Computed values

## amorphous In-Ga oxide (In:Ga = 2:1), In atom (bonded to 5 O; to 6 O without the defect; 2.46 Å from the defect) at an O vacancy (charge +2; the missing O was bonded to 2 In and 1 Ga; nearest metals Ga at 1.8 Å, In at 2.5 Å, In at 2.6 Å, In at 2.9 Å and In at 3.4 Å)
r²SCAN results
remark: not checked against measurements; a learned potential made the glass; includes a lasting rearrangement of the glass; without the cell's charged background, about 0.2 eV higher per unit of positive charge; with the core hole its sign may differ
initial-state In 1s binding-energy shift (relative to its element's mean in the defect-free film): 0.25 eV
initial-state In 1s binding-energy shift (relative to the same atom without the defect): 0.51 eV

## gas-phase dissociative ionization e⁻ + SiH2(OtBu) → SiH2 + OtBu⁺ (rearranged) + 2 e⁻
ωB97M-V//ωB97X-D3(BJ) results
remark: not checked against measurements
thermochemical threshold energy at 0 K: 9.46 eV

## amorphous Al2O3 surface with an OH density of 7.2 nm⁻², reaction AcOH → OAc* + H* (by O-H scission; AcOH = acetic acid), 1.11 nm² cell
rev-vdW-DF2//r2SCAN+rVV10 results
remark: r2SCAN+rVV10 missed its lab check on barriers; one patch of a glass that a learned potential made; the slab has a lower form
transition-state energy (relative to the separated reactants): -1.02 eV

## the reactant complex of the gas-phase oxidative addition PtCl2(CO) + Si2H6 → Pt(SiH3)2Cl2(CO), singlet
ωB97X-D3(BJ) results
entropy at 298 K and 1 bar relative to the separated reactants: -158.4 J/(mol K)
Pt-H distance (additional bond between the two reactants): 1.60 Å
Pt-H Mayer bond order (additional bond between the two reactants): 0.57
total Hirshfeld charge on the first reactant's atoms: -0.06 e